Calculated properties

formula; symmetry; system; theory; remark; result
YNbC2; #166; -; PET-OMat-S (machine-learned potential); -; lowest zone-center optical phonon frequency (negative if imaginary) 134.9 cm-1
La2YAlO6; #12; -; SevenNet-0 (machine-learned potential); -; lowest zone-center optical phonon frequency (negative if imaginary) 76.33 cm-1
wurtzite aluminium nitride; -; biaxial ε∥ = -1.5%, (0001) plane; MACE-MPA-0 (machine-learned potential); -; lowest zone-center optical phonon frequency (negative if imaginary) 220.2 cm-1
Ir4GeSi3; #6; -; PET-OMat-S (machine-learned potential); -; lowest zone-center optical phonon frequency (negative if imaginary) 83.79 cm-1
Pb2Ge; Fm-3m; -; PBEsol; -; lowest zone-center optical phonon frequency (negative if imaginary) 74.03 cm-1
O3-NaRhO2; R-3m; +1.5% biaxial strain in the (0001) plane, other dimensions held; PBEsol; -; "lowest zone-center optical phonon frequency (negative if imaginary) 161.1 cm-1; mean electronic dielectric constant ε∞ 6.979; long-wavelength index of refraction (isotropic average) 2.642"
hcp metallic silver; -; -; PET-OMat-S (machine-learned potential); -; lowest zone-center optical phonon frequency (negative if imaginary) 65.95 cm-1
half-Heusler ZrCoSb; F-43m; -; r²SCAN; -; lowest zone-center optical phonon frequency (negative if imaginary) 205.7 cm-1
C (carbon); #227; biaxial ε∥ = +2.4%, (001) plane; vdW-DF-cx; -; lowest zone-center optical phonon frequency (negative if imaginary) 1237 cm-1
RbSrFe4As4; #12; -; SevenNet-l3i5 (machine-learned potential); -; lowest zone-center optical phonon frequency (negative if imaginary) 63.45 cm-1
WZ indium monophosphide; -; -; PBEsol; -; lowest zone-center optical phonon frequency (negative if imaginary) 50.35 cm-1
TaNi2; I4/mmm; at 5 GPa; PBEsol; doubtful: differences from other cells or methods may come from unequal k-meshes, smearings or other settings; lowest zone-center optical phonon frequency (negative if imaginary) 182.9 cm-1